First-principles data

vdW-DF2 run on MnNi2Al (Cmmm), on the lattice of MnPt2Al finished: N(E) within ~0.2 eV of EF = 0.513 states/eV per atom, average Fermi velocity = 4.340 10⁵ m/s, spin polarisation of the electronic states near the Fermi level = -0.74 %, largest local magnetic moment (spin contribution) = 3.642 μB
mBEEF run on C14H8S6 (P21/c) finished: harmonic average of the effective mass of holes over crystal directions = 2.379 m0
LAK run on Pb3Sn3Se4Te2 (C2/m) (remark: doubtful: it includes the strain energy of another functional's geometry) finished: formation energy per atom = -0.39 eV per atom
EAM (force field) run on Fe7Ni (Pmmm) finished: compression modulus = 192 GPa